Within PBEsol, with HSE06's band energies, ZnGa2SiAs4 (I-42m) (carriers: electrons) is found to have a basal-plane electron mobility (tetragonal, trigonal or hexagonal crystal) of 2300 cm2/V·s, a μ(m*$_{DOS}$/m$_0$)^(3/2) for electrons of 410 cm2/V·s, an electron momentum relaxation time of 220 fs, a magnitude of the Seebeck coefficient at an electron concentration of 10¹⁸ cm⁻³ in that model of 310 uV/K and a HSE06 electron DOS effective mass of 0.31 m_0.